Simulation summary

HSE06 on r2SCAN geometries run on P63mc phase of GaN incorporating 2.7×10²¹ Sn atoms per cm³ in place of 6.25% of its N atoms, periodic dopants in charge state q = 0, undoped lattice parameters from r2SCAN, w/o SOC (remark: not checked against measurements) finished: computed first moment of the lowest minority-spin in-gap impurity band above the VBM = 1.40 eV, computed lower edge of the lowest minority-spin in-gap impurity band relative to the VBM = 1.08 eV, computed E_top − E_VBM of the lowest minority-spin in-gap impurity band = 1.47 eV, filling fraction of the lowest-lying minority-spin impurity band within the gap = 100 %, percentage of the lowest minority-spin impurity band in the gap residing on Sn = 36 %, weight of the lowest minority-spin in-gap impurity band on the atoms neighboring Sn = 31 %